First-principles data

gallium zinc oxide (amorphous, 1 Ga per 5 Zn), O atom (neighbours Zn at 1.82 Å (which has 3 O), Zn at 1.98 Å (4 O), Zn at 2.03 Å (4 O), Zn at 2.03 Å (4 O); 3.03 Å from the defect) at an O vacancy (charge +2; the missing O was bonded to 5 Zn; nearest metals Zn at 2.3 Å, Zn at 2.3 Å, Zn at 2.4 Å, Zn at 2.6 Å and Zn at 2.7 Å) by r2SCAN with a full core hole (remark: such values missed their lab check; a learned potential made the glass; includes a lasting rearrangement of the glass) → O K-edge XAS onset shift vs. the same atom in the defect-free structure 0.08 eV, shift in the center of gravity of the O K-edge absorption relative to the same atom without the defect 0.31 eV
low-density amorphous structure of InGaZnO$_4$ at 5.53 grams per cubic centimetre, O atom (neighbours Ga at 1.82 Å (which has 4 O), In at 2.04 Å (5 O), In at 2.26 Å (4 O); 3.21 Å from the defect) at an O vacancy (charge 0; the missing O was bonded to 2 In and 1 Ga; nearest metals In at 1.9 Å, In at 2.0 Å, Ga at 2.9 Å, Zn at 3.9 Å and Zn at 4.0 Å) by r2SCAN with a full core hole (remark: such values missed their lab check; a learned potential made the glass) → O K-edge XAS onset shift vs. the same atom in the defect-free structure -0.29 eV, shift in the center of gravity of the O K-edge absorption relative to the same atom without the defect -0.03 eV
amorphous indium gallium zinc oxide with an atomic ratio of In:Ga:Zn = 1:3:2, O atom (neighbours Ga at 1.84 Å (which has 4 O), Zn at 1.90 Å (4 O), Zn at 1.91 Å (4 O); 3.25 Å from the defect) at an O vacancy (charge 0; the missing O was bonded to 2 In and 1 Ga; nearest metals In at 1.3 Å, In at 1.8 Å, Ga at 2.9 Å, Zn at 3.3 Å and Zn at 3.5 Å) by r2SCAN with half a core hole (remark: such values missed their lab check; a learned potential made the glass) → O K-edge XAS onset shift vs. the same atom in the defect-free structure -0.35 eV, shift in the center of gravity of the O K-edge absorption relative to the same atom without the defect 0.05 eV
amorphous In-Ga-Zn oxide (In:Ga:Zn = 1:4:1), O atom (neighbours Ga at 1.92 Å (which has 4 O), Zn at 1.95 Å (4 O), Ga at 2.00 Å (5 O), Ga at 2.01 Å (4 O); 2.87 Å from the defect) at an O vacancy (charge 0; the missing O was bonded to 2 Ga; nearest metals Ga at 1.7 Å, Ga at 1.7 Å, Zn at 2.7 Å, Ga at 2.9 Å and Zn at 3.1 Å) by r2SCAN with a full core hole (remark: such values missed their lab check; a learned potential made the glass) → O K-edge XAS onset shift vs. the same atom in the defect-free structure -0.18 eV, shift in the center of gravity of the O K-edge absorption relative to the same atom without the defect 0.10 eV
amorphous In-Zn oxide (In:Zn = 1:3), O atom (of a hydroxyl; neighbours Zn at 2.09 Å (which has 4 O), In at 2.19 Å (6 O), In at 2.34 Å (6 O); H at 0.986 Å; 0.99 Å from the defect) at interstitial H (charge +1; as a hydroxyl; nearest metals Zn at 2.4 Å, Zn at 2.4 Å, Zn at 2.6 Å, In at 2.6 Å and In at 2.9 Å) by r2SCAN with a full core hole (remark: such values missed their lab check; a learned potential made the glass) → O K-edge XAS onset shift vs. the same atom in the defect-free structure 1.78 eV, shift in the center of gravity of the O K-edge absorption relative to the same atom without the defect 1.18 eV
amorphous indium gallium zinc oxide with an atomic ratio of In:Ga:Zn = 5:1:6, O atom (neighbours Zn at 1.94 Å (which has 3 O), Zn at 1.98 Å (4 O), Zn at 1.98 Å (4 O), In at 2.16 Å (5 O); 3.17 Å from the defect) at an O vacancy (charge +2; the missing O was bonded to 1 In and 2 Zn; nearest metals In at 2.2 Å, Zn at 2.7 Å, Zn at 2.8 Å, Zn at 2.8 Å and Zn at 3.0 Å) by r2SCAN with a full core hole (remark: such values missed their lab check; a learned potential made the glass; includes a lasting rearrangement of the glass) → O K-edge XAS onset shift vs. the same atom in the defect-free structure 0.05 eV, shift in the center of gravity of the O K-edge absorption relative to the same atom without the defect -0.02 eV
amorphous indium gallium zinc oxide with an atomic ratio of In:Ga:Zn = 1:1:2, O atom (of those within 4 Å) whose 1s level changes most at an O vacancy (charge +2) by r2SCAN with a full core hole (remark: such values missed their lab check; a learned potential made the glass; some sites aren't minima in HSE06; most sites include a lasting rearrangement of the glass) → mean change in the oxygen K-edge X-ray absorption onset energy of the same atom on introducing the defect (3 sites coordinated to 2 In and 2 Zn) 0.11 eV, average defect-induced shift in the absorption onset of the O K edge, same atom with and without the defect, for the 3 absorbing sites bonded to 1 In, 1 Ga and 1 Zn -0.51 eV, average defect-induced shift in the absorption onset of the O K edge, same atom with and without the defect, for the 5 absorbing sites bonded to 1 In, 1 Ga and 2 Zn -0.23 eV, 35-site average of the O K-edge NEXAFS centroid shift with respect to the same atom in the defect-free cell -0.03 eV, shift in the center of gravity of the O K-edge absorption spectrum relative to the same atom in the defect-free structure, lowest value among 35 sites -0.65 eV, O K-edge XAS center-of-mass shift relative to the same atom with no defect (top of the range over 35 sites) 0.57 eV
indium zinc oxide (amorphous, 5 In per 1 Zn), O atom (of a hydroxyl; neighbours In at 2.14 Å (which has 5 O), In at 2.22 Å (6 O), In at 2.33 Å (5 O); H at 1.001 Å; 1.0 Å from the defect) at interstitial H (charge +1; as a hydroxyl; nearest metals In at 2.5 Å, In at 2.6 Å, In at 2.7 Å, In at 2.9 Å and In at 3.0 Å) by r2SCAN with half a core hole (remark: such values missed their lab check; a learned potential made the glass) → O K-edge XAS onset shift vs. the same atom in the defect-free structure 2.11 eV, shift in the center of gravity of the O K-edge absorption relative to the same atom without the defect 1.64 eV
amorphous indium gallium zinc oxide with an atomic ratio of In:Ga:Zn = 2:1:1, O atom (of a hydroxyl; neighbours In at 2.10 Å (which has 5 O), In at 2.17 Å (5 O), In at 2.27 Å (6 O); H at 0.997 Å; 1.0 Å from the defect) at interstitial H (charge +1; as a hydroxyl; nearest metals In at 2.4 Å, In at 2.5 Å, Ga at 2.6 Å, In at 2.8 Å and In at 3.0 Å) by r2SCAN with half a core hole (remark: such values missed their lab check; a learned potential made the glass) → O K-edge XAS onset shift vs. the same atom in the defect-free structure 2.17 eV, shift in the center of gravity of the O K-edge absorption relative to the same atom without the defect 1.51 eV
gallium zinc oxide (amorphous, 2 Ga per 1 Zn), O atom (neighbours Ga at 1.84 Å (which has 4 O), Ga at 1.95 Å (3 O), Zn at 2.03 Å (4 O), Zn at 2.38 Å (5 O); 3.26 Å from the defect) at an O vacancy (charge 0; the missing O was bonded to 2 Ga and 1 Zn; nearest metals Ga at 1.5 Å, Ga at 1.5 Å, Zn at 2.3 Å, Ga at 2.9 Å and Ga at 3.3 Å) by LAK with a full core hole on r2SCAN geometries (remark: such values missed their lab check; a learned potential made the glass) → O K-edge XAS onset shift vs. the same atom in the defect-free structure -0.36 eV, shift in the center of gravity of the O K-edge absorption relative to the same atom without the defect 0.09 eV
amorphous indium gallium zinc oxide with an atomic ratio of In:Ga:Zn = 5:1:3, O atom (neighbours Zn at 1.98 Å (which has 4 O), In at 2.19 Å (5 O), In at 2.30 Å (4 O), In at 2.34 Å (6 O); 3.65 Å from the defect) at an O vacancy (charge 0; the missing O was bonded to 2 In and 2 Zn; nearest metals Zn at 1.5 Å, In at 1.9 Å, In at 2.0 Å, Zn at 2.9 Å and Zn at 3.5 Å) by r2SCAN with a full core hole (remark: such values missed their lab check; a learned potential made the glass; the structure isn't a minimum in HSE06) → O K-edge XAS onset shift vs. the same atom in the defect-free structure -0.22 eV, shift in the center of gravity of the O K-edge absorption relative to the same atom without the defect 0.07 eV
indium zinc oxide (amorphous, 2 In per 1 Zn), O atom (of a hydroxyl; neighbours Zn at 2.04 Å (which has 4 O), In at 2.21 Å (6 O), In at 2.27 Å (5 O); H at 0.981 Å; 0.98 Å from the defect) at interstitial H (charge +1; as a hydroxyl; nearest metals Zn at 2.4 Å, Zn at 2.5 Å, In at 2.6 Å, In at 2.7 Å and In at 2.9 Å) by r2SCAN with half a core hole (remark: such values missed their lab check; a learned potential made the glass) → O K-edge XAS onset shift vs. the same atom in the defect-free structure 2.53 eV, shift in the center of gravity of the O K-edge absorption relative to the same atom without the defect 1.43 eV